Calculated properties

Within r²SCAN, Ruddlesden-Popper dibarium stannate in I4/mmm is found to have a shear modulus of 56 GPa and a Young's modulus E of 143 GPa. orthorhombic GeNiTm in Pnma was studied in r²SCAN, where its shear modulus equals 68 GPa and its Young's modulus E equals 172 GPa. L12 FePd3 in Pm-3m was studied in r²SCAN, where its shear modulus equals 73 GPa and its Young's modulus E equals 195 GPa. Within PBEsol, rhombohedral AuCa$_2$Rh$_3$ in R$\bar{3}$m is found to have a shear modulus of 60 GPa and a Young's modulus E of 157 GPa. orthorhombic CoGa$_3$Y$_4$ in Pmm2 was studied in r²SCAN, where its shear modulus equals 35 GPa and its Young's modulus E equals 90 GPa. Within r²SCAN, cubic Ag$_7$Ir in Fm$\bar{3}$m is found to have a shear modulus of 36 GPa and a Young's modulus E of 98 GPa. Within r²SCAN, half-Heusler PtSnTi is found to have a shear modulus of 63 GPa and a Young's modulus E of 166 GPa. 1T-LiSe$_2$Ti was studied in r²SCAN+rVV10, where its shear modulus equals 41 GPa and its Young's modulus E equals 100 GPa.